Calculated properties

compound	case	theory	remark	result
gaseous YCl3(NMe3)	name: trichloro(trimethylamine)yttrium	r2SCAN-D4//ωB97X-D3(BJ)	not checked against measurements	vertical ionization energy 9.83 eV; adiabatic ionization energy (the cation is in loosely held pieces) 8.66 eV; adiabatic electron affinity 0.34 eV; anion vertical detachment energy 0.83 eV
gaseous La(SMe)3	name: tris(methanethiolato)lanthanum	CCSD(T)//ωB97X-D3(BJ)	not checked against measurements	vertical ionization energy 8.55 eV; adiabatic ionization energy 7.76 eV; vertical electron affinity 0.93 eV; adiabatic electron affinity 1.04 eV; anion vertical detachment energy 1.09 eV
gaseous LaEt2(NH2)	name: amidodiethyllanthanum	B2GP-PLYP-D3(BJ)//ωB97X-D3(BJ)	not checked against measurements	vertical ionization energy 7.46 eV; adiabatic ionization energy 6.47 eV; adiabatic electron affinity 0.30 eV; anion vertical detachment energy 0.57 eV
gaseous Se(NEtMe)2	name: bis(ethylmethylamido)selenium	ωB97M-V//ωB97X-D3(BJ)	not checked against measurements	vertical ionization energy 7.96 eV; adiabatic electron affinity (the anion is in loosely held pieces) 0.08 eV; anion vertical detachment energy (the anion is in loosely held pieces) 2.07 eV
gaseous Fe(CO)4(PMe3)	name: tetracarbonyl(trimethylphosphine)iron	PBE0-D3(BJ)//ωB97X-D3(BJ)	not checked against measurements; the double hybrid and the other functionals disagree	vertical ionization energy 7.49 eV; adiabatic ionization energy 6.74 eV; adiabatic electron affinity (the anion is in loosely held pieces) 0.40 eV
gaseous AlMe2(iPr-amd)	name: (N,N'-diisopropylacetamidinato)dimethylaluminium	PBE0-D3(BJ)//ωB97X-D3(BJ)	not checked against measurements	vertical ionization energy 7.63 eV; adiabatic ionization energy 7.35 eV
gaseous SePhCl	name: chloro(phenyl)selenium	CCSD(T)//ωB97X-D3(BJ)	not checked against measurements	vertical ionization energy 8.70 eV; adiabatic ionization energy 8.24 eV; vertical electron affinity 0.50 eV; adiabatic electron affinity 1.69 eV; anion vertical detachment energy 2.98 eV
gaseous Hf(NMe2)3(OSiH3)	name: tris(dimethylamido)(siloxo)hafnium	r2SCAN-D4//ωB97X-D3(BJ)	not checked against measurements	vertical ionization energy 7.23 eV; adiabatic ionization energy 6.81 eV
gaseous GaMe2(iPr-amd)	name: (N,N'-diisopropylacetamidinato)dimethylgallium	ωB97M-V//ωB97X-D3(BJ)	not checked against measurements	vertical ionization energy 7.53 eV; adiabatic ionization energy 7.23 eV
gaseous YH(OEt)2	name: diethoxohydridoyttrium	CCSD(T)//ωB97X-D3(BJ)	not checked against measurements	vertical ionization energy 8.80 eV; adiabatic ionization energy 8.24 eV; vertical electron affinity 0.29 eV; adiabatic electron affinity 0.61 eV; anion vertical detachment energy 0.78 eV
gaseous In(CF3)3	name: tris(trifluoromethyl)indium	ωB97M-V//ωB97X-D3(BJ)	not checked against measurements; probably too low, as the hole spreads too widely	vertical ionization energy 11.16 eV
gaseous PtCpMe3	name: (cyclopentadienyl)trimethylplatinum	ωB97M-V//ωB97X-D3(BJ)	not checked against measurements	vertical ionization energy 8.02 eV; adiabatic ionization energy 7.72 eV; adiabatic electron affinity (the anion is rearranged) 0.30 eV; anion vertical detachment energy (the anion is rearranged) 2.92 eV
gaseous Co(tBu-dad)2	name: bis(1,4-di-tert-butyl-1,4-diazabutadiene)cobalt	r2SCAN-D4//ωB97X-D3(BJ)	not checked against measurements	vertical ionization energy 5.56 eV; adiabatic ionization energy 5.61 eV; vertical electron affinity 0.51 eV; adiabatic electron affinity 0.70 eV; anion vertical detachment energy 0.82 eV
gaseous B(NCO)3	name: tris(isocyanato)borane	CCSD(T)//ωB97X-D3(BJ)	not checked against measurements	vertical ionization energy 11.59 eV; adiabatic ionization energy 11.04 eV; adiabatic electron affinity 0.61 eV; anion vertical detachment energy 1.44 eV
gaseous Ti(CF3)4	name: tetrakis(trifluoromethyl)titanium	PBE0-D3(BJ)//ωB97X-D3(BJ)	not checked against measurements	vertical ionization energy 11.23 eV; vertical electron affinity 3.20 eV; adiabatic electron affinity 3.83 eV; anion vertical detachment energy 4.39 eV
gaseous W(CO)4(py)	name: tetracarbonyl(pyridine)tungsten	B2GP-PLYP-D3(BJ)//ωB97X-D3(BJ)	not checked against measurements	vertical ionization energy 7.36 eV; adiabatic ionization energy 7.18 eV; vertical electron affinity 1.17 eV; adiabatic electron affinity 1.48 eV; anion vertical detachment energy 1.65 eV
gaseous LaCp2Br	name: bromobis(cyclopentadienyl)lanthanum	B2GP-PLYP-D3(BJ)//ωB97X-D3(BJ)	not checked against measurements	vertical ionization energy 8.54 eV; adiabatic ionization energy 8.09 eV; vertical electron affinity 0.60 eV; adiabatic electron affinity 0.72 eV; anion vertical detachment energy 0.73 eV
gaseous MoCl5(OSiMe3)	name: pentachloro(trimethylsiloxo)molybdenum	PBE0-D3(BJ)//ωB97X-D3(BJ)	not checked against measurements	vertical ionization energy 9.96 eV; vertical electron affinity 4.03 eV; adiabatic electron affinity 4.34 eV; anion vertical detachment energy 4.48 eV
gaseous Fe(CO)3(PF3)	name: tricarbonyl(trifluorophosphine)iron	PBE0-D3(BJ)//ωB97X-D3(BJ)	not checked against measurements; a ground state's spin is unsure	vertical ionization energy 8.36 eV; adiabatic ionization energy 7.37 eV; adiabatic electron affinity 2.37 eV
gaseous LaH(iPr)2	name: hydridodiisopropyllanthanum	r2SCAN-D4//ωB97X-D3(BJ)	not checked against measurements	vertical ionization energy 6.71 eV; adiabatic ionization energy 6.21 eV; vertical electron affinity 0.28 eV; adiabatic electron affinity (the anion is rearranged) 0.44 eV; anion vertical detachment energy (the anion is rearranged) 0.63 eV
gaseous AsH(OiPr)2	name: diisopropoxyarsine	ωB97M-V//ωB97X-D3(BJ)	not checked against measurements	vertical ionization energy 9.51 eV; adiabatic ionization energy 8.58 eV; adiabatic electron affinity 0.08 eV; anion vertical detachment energy 2.21 eV
gaseous Ru(CO)3(OH2)	name: aquatricarbonylruthenium	CCSD(T)//ωB97X-D3(BJ)	not checked against measurements	vertical ionization energy 7.84 eV; adiabatic ionization energy 6.97 eV; vertical electron affinity 0.53 eV; adiabatic electron affinity (the anion is in loosely held pieces) 1.17 eV; anion vertical detachment energy (the anion is in loosely held pieces) 2.43 eV
gaseous MnCp(CO)(N2)	name: carbonyl(cyclopentadienyl)(dinitrogen)manganese	r2SCAN-D4//ωB97X-D3(BJ)	not checked against measurements; a ground state's spin is unsure; this method's vertical and adiabatic electronic energies are in an impossible order, so at least one is poor	vertical ionization energy 7.01 eV; adiabatic ionization energy 7.13 eV
gaseous Ti(allyl)Cl3	name: (allyl)trichlorotitanium	CCSD(T)//ωB97X-D3(BJ)	not checked against measurements	vertical ionization energy 9.22 eV; adiabatic ionization energy (the cation is rearranged) 8.90 eV; vertical electron affinity 1.88 eV; adiabatic electron affinity 2.31 eV; anion vertical detachment energy 2.65 eV
gaseous BH(iPr)2	name: diisopropylborane	B2GP-PLYP-D3(BJ)//ωB97X-D3(BJ)	-	vertical ionization energy 9.85 eV; adiabatic ionization energy 8.97 eV
gaseous Ta(NtBu)(OH)	name: (tert-butylimido)(hydroxo)tantalum	CCSD(T)//ωB97X-D3(BJ)	not checked against measurements	vertical ionization energy 6.80 eV; adiabatic ionization energy 6.72 eV; vertical electron affinity 0.62 eV; adiabatic electron affinity 0.92 eV; anion vertical detachment energy 1.44 eV
gaseous YCl2(NMe2)	name: dichloro(dimethylamido)yttrium	B2GP-PLYP-D3(BJ)//ωB97X-D3(BJ)	not checked against measurements	vertical ionization energy 8.58 eV; adiabatic ionization energy 7.93 eV; vertical electron affinity 0.85 eV; adiabatic electron affinity 1.01 eV; anion vertical detachment energy 1.19 eV
gaseous Co(MeCp)(C4H6)	name: (butadiene)(methylcyclopentadienyl)cobalt	B2GP-PLYP-D3(BJ)//ωB97X-D3(BJ)	not checked against measurements; the double hybrid and the other functionals disagree; spin-contaminated	vertical ionization energy 7.99 eV; adiabatic ionization energy 7.71 eV
gaseous Mo(vtms)(CO)5	name: pentacarbonyl(vinyltrimethylsilane)molybdenum	PBE0-D3(BJ)//ωB97X-D3(BJ)	not checked against measurements	vertical ionization energy 7.91 eV; adiabatic ionization energy 7.67 eV; adiabatic electron affinity (the anion is in loosely held pieces) 1.00 eV; anion vertical detachment energy (the anion is in loosely held pieces) 2.17 eV
gaseous Y(OH)(OEt)2	name: diethoxo(hydroxo)yttrium	PBE0-D3(BJ)//ωB97X-D3(BJ)	not checked against measurements	vertical ionization energy 8.81 eV; adiabatic ionization energy 8.40 eV; vertical electron affinity 0.29 eV; adiabatic electron affinity 0.49 eV; anion vertical detachment energy 0.68 eV
gaseous Ni(dmae)2	name: bis(2-dimethylaminoethoxo)nickel	B2GP-PLYP-D3(BJ)//ωB97X-D3(BJ)	not checked against measurements; spin-contaminated	vertical ionization energy 6.70 eV
gaseous Cr(CO)4(PMe3)	name: tetracarbonyl(trimethylphosphine)chromium	r2SCAN-D4//ωB97X-D3(BJ)	not checked against measurements; the double hybrid and the other functionals disagree	vertical ionization energy 7.39 eV; vertical electron affinity 1.42 eV